Formula; Case; Theory; Remark; Molecular adsorption energy (negative if bound) [eV]
amorphous SiO₂ surface with an OH density of 4.1 nm⁻²; "tris(acetylacetonato)iridium adsorbed on a full inhibitor layer of (dimethylamino)trimethylsilane (bound by SiMe3(NMe2) + H* → SiC3H9* + C2H7N; 2.8 per nm²), 1.45 nm² supercell"; optB88-vdW//r²SCAN+rVV10; "not checked against measurements; crowded by its periodic images; one patch of a glass that a learned potential made; the slab has a lower form"; -1.24
bare Ru(0001) slab; "isopropoxodimethylaluminium adsorbed on a full inhibitor layer of acetic acid (bound by AcOH → C2H3O2* + ½ H2; 7.6 per nm²), less one molecule per cell,, 1.57 nm² supercell"; rev-vdW-DF2//r²SCAN+rVV10; "not checked against measurements; the inhibitors move aside, over an unknown barrier"; -0.73
amorphous Al₂O₃ surface with an OH density of 7.2 nm⁻²; "bis(cyclopentadienyl)dihydridomolybdenum adsorbed on a full inhibitor layer of (dimethylamino)trimethylsilane (bound by SiMe3(NMe2) + H* → SiC3H9* + C2H7N; 2.7 per nm²), less one molecule per cell,, 1.11 nm² supercell"; HSE06-D3(BJ)//r²SCAN+rVV10; "not checked against measurements; one patch of a glass that a learned potential made; the slab has a lower form"; -1.02
bare W(110); "MoO2Cl2 adsorbed on a full inhibitor layer of (dimethylamino)trimethylsilane (bound by SiMe3(NMe2) → SiC5H14N* + ½ H2; 2.0 per nm²), 1.48 nm² cell"; rev-vdW-DF2//r²SCAN+rVV10; not checked against measurements; -1.47